First-principles data

monoclinic Sn<sub>4</sub>Se<sub>3</sub>S<sub>2</sub> [Cm] by PBEsol+D3(BJ) (remark: doubtful: it includes the strain energy of another functional's geometry) → energy of mixing from Sn4S5 and Sn4Se5 in the I4/m structure 7.423 meV/atom
monoclinic CuI<sub>2</sub>Br [P2<sub>1</sub>/m] by TM → electron effective mass 1.85 m_e
K2NaNbSe4, (100) film, about 12 Å thick (on the ordered crystal's own axes) by HISS+SOC → ionization potential 6.4 eV
monoclinic Zn<sub>2</sub>Cd<sub>3</sub>S<sub>5</sub> [C2], P-for-S substitution (site 2 of 3), doped with 10% phosphorus by HSE06 (remark: doubtful) → net spin moment of the cell 0.000 μB, largest spin moment on one atom 0.001 μB
infinite-layer CuCaO<sub>2</sub>, Ge-for-Cu substitution, on 1 of 8 sublattice sites by r2SCAN (remark: doubtful) → substitution energy -0.8 eV
rhombohedral Nb<sub>3</sub>TaTi<sub>3</sub>C<sub>7</sub> [R3m], Cl-for-C substitution (site 5 of 7), doped with 14.3% chlorine by PBEsol → density of states within about 0.4 eV of the Fermi level 0.378 states/eV per atom
ZrTa2C [Cmmm], (100) surface, 9.6 Å film by r2SCAN+rVV10 → work function 4.6 eV
orthorhombic Nb<sub>2</sub>TiGe<sub>6</sub> [C222] by PET-OMat-S (machine-learned potential) → shear modulus (Hill average) 86.77 GPa, Young's modulus (Hill average) 213.4 GPa, Poisson's ratio (Hill average) 0.229, longitudinal speed of sound in a polycrystal 5.726 km/s, transverse speed of sound in a polycrystal 3.393 km/s, elastic Debye temperature 440.5 K
tetragonal Sn<sub>3</sub>ZnMg<sub>4</sub>(110) surface [P4/mmm], 4.5 Å slab by r2SCAN → surface energy 0.6 J/m2
monoclinic Sn<sub>2</sub>PbK<sub>2</sub>Se<sub>4</sub>(010) surface [C2/m], 8.3 Å slab by r2SCAN+rVV10 → ionization potential 4.1 eV
Hf2Ti2Al3 [Cmmm], neutral Hf-on-Ti antisite, 28-atom cell, from the pure elements by HSE06 (remark: doubtful: it includes the strain energy of another functional's geometry) → formation energy 0.0 eV
SnGe2SiSeS7 [P1] by revPBE0 → calculated band gap 4.1 eV